DFT (r2SCAN) gives TaNb12Sn3 [Pmmm] a smallest niobium–niobium separation d_min of 2.55 Å, a distance between the nearest tantalum and niobium atoms of 2.91 Å and a distance between the nearest niobium and tin atoms of 2.96 Å. r²SCAN+rVV10 predicts that C4H8CuN2O6 [P21/c] has a distance between the nearest nitrogen and hydrogen atoms of 1.02 Å, a distance between the nearest hydrogen and carbon atoms of 1.10 Å, a distance between the nearest carbon and oxygen atoms of 1.24 Å and a distance between the nearest copper and oxygen atoms of 1.95 Å.